Computed values

1. Bi<sub>2</sub>CdK<sub>4</sub> (space group R-3m, #166): WC E<sub>f</sub> -0.38 eV per atom
2. Sc<sub>2</sub>NiSiO<sub>6</sub> (space group R-3, #148): r2SCAN E<sub>f</sub> -2.95 eV per atom
3. ordered HgSn<sub>2</sub>Se<sub>2.5</sub>Te<sub>0.5</sub> (space group P3m1, #156): HSE06 (remark: doubtful: it includes the strain energy of another functional's geometry) E<sub>f</sub> -0.27 eV per atom
4. SnPtZn (space group F-43m, #216): HSE06 (remark: doubtful: it includes the strain energy of another functional's geometry) E<sub>f</sub> -0.56 eV per atom
5. Sn<sub>2</sub>AgAu<sub>2</sub> (space group P-3m1, #164): PBEsol E<sub>f</sub> -0.12 eV per atom
6. Ta<sub>2</sub>HfCN<sub>2</sub> (space group I4mm, #107): MACE-MPA-0 (machine-learned potential) E<sub>f</sub> -1.17 eV per atom
7. Si<sub>3</sub>GeSn<sub>2</sub> (space group P3m1, #156): PBEsol E<sub>f</sub> 0.12 eV per atom
8. Cs2SrSn2Se3S (space group Cm): PET-MAD-S 1.6 (machine-learned potential) E<sub>f</sub> -1.27 eV per atom
9. TiW<sub>5</sub>N<sub>6</sub> (space group P-6m2, #187): PBEsol E<sub>f</sub> -0.58 eV per atom
10. Zn<sub>2</sub>CdRbKSe<sub>4</sub> (space group Cm, #8): SevenNet-l3i5+D3(BJ) (machine-learned potential) E<sub>f</sub> -0.88 eV per atom
11. RuNb<sub>3</sub>TaN<sub>5</sub> (space group P3m1, #156): HSE06 (remark: doubtful: it includes the strain energy of another functional's geometry) E<sub>f</sub> -0.76 eV per atom
12. CaAgSb (space group F-43m): PBEsol E<sub>f</sub> -0.67 eV per atom
13. Sn5PbC4Ge2 (space group P1): BEEF-vdW E<sub>f</sub> 0.75 eV per atom
14. InGa<sub>3</sub>P<sub>3</sub>Bi (space group R3m, #160): r2SCAN E<sub>f</sub> -0.23 eV per atom
15. ordered Hf<sub>0.5</sub>Ti<sub>0.5</sub>As<sub>0.5</sub>P<sub>0.5</sub> (space group P6<sub>3</sub>mc, #186): PET-OMat-S (machine-learned potential) E<sub>f</sub> -1.15 eV per atom
16. ordered Zn<sub>0.75</sub>Cd<sub>0.25</sub>S<sub>0.25</sub>Se<sub>0.75</sub> (space group R3m, #160): SevenNet-l3i5 (machine-learned potential) E<sub>f</sub> -0.44 eV per atom
17. WK<sub>2</sub>RbS<sub>4</sub> (space group I-42m, #121): PET-MAD-S 1.6 (machine-learned potential) E<sub>f</sub> -1.16 eV per atom
18. ordered Cs<sub>0.5</sub>Na<sub>0.5</sub>H (space group R3m, #160): PBEsol+D4 E<sub>f</sub> -0.17 eV per atom
19. CsLiAuBi (space group Ama2): LDA E<sub>f</sub> -0.37 eV per atom
20. Sc<sub>2</sub>MgO (space group R3m, #160): LDA (remark: doubtful: it includes the strain energy of another functional's geometry) E<sub>f</sub> -1.68 eV per atom
21. Ta<sub>2</sub>C (tantalum hemicarbide) (space group Fd-3m, #227): PBEsol E<sub>f</sub> -0.51 eV per atom [experiment: Ta2C (P-3m1): formation enthalpy -197.5 kJ/mol (298 K)]
22. BaMg2H6 (space group P4/mmm): r2SCAN E<sub>f</sub> -0.40 eV per atom
23. CuSiPS (space group R3m, #160): r2SCAN E<sub>f</sub> -0.43 eV per atom
24. ZrVC (space group P21/m): PET-OMat-S (machine-learned potential) E<sub>f</sub> -0.45 eV per atom